Simulation summary

Crystal, System, Theory, Remark, Result
the reaction SiH2Cl* → SiHCl* + H* on Si-terminated Mo3Si(110), -, RPBE//rev-vdW-DF2, not checked against measurements, reaction energy at infinite separation of the adsorbed species 0.14 eV
the gas-phase reaction SeH2 + H2O → SeH(OH) + H2, -, ωB97M(2)//PBE0-D3(BJ), not checked against measurements, ΔH(298 K) of reaction 128.4 kJ/mol
alpha-Pt2Si, -, rev-vdW-DF2, -, heat of formation at 298 K from harmonic phonons -0.668 eV/atom
"t-Hf0.5Zr0.5O2 (100) slab in vacuum (P42/nmc, 5 cation layers)", "hkl relative to a 3.6 Å × 3.6 Å × 5.2 Å cell, alternating Hf and Zr cation planes, unpassivated", one-shot HSE06 on r2SCAN+rVV10 orbitals and geometries, this method missed its lab check; the k-mesh can miss a band edge, ionisation potential from the bulk valence band maximum averaged over the two faces 6.91 eV